Compound; Space group; Case; Theory; Remark; Result
monoclinic H4MnO2Br2; C2/m; uniaxial strain ε = +2% along [010]; r2SCAN meta-GGA; "not the ground state; doubtful"; electron effective mass 1.90 m0
orthorhombic YScAl2N4; Pmm2; -; DFT (PBEsol); -; theoretical electronic band gap 0.75 eV
CdTiBi2; R3m; -; DFT (PBEsol); doubtful: the gap is so narrow that the bands may be crossed or inverted; theoretical electronic band gap 0.02 eV
tetragonal Cs2PbSnI6; P4/m; -3% (001) biaxial strain, out-of-plane dimension fixed; PET-OMAD-S (machine-learned potential); -; "E_strained − E_unstrained 10.44 meV atom⁻¹; mean in-plane stress σ_∥ (positive = tensile) -1.331 GPa"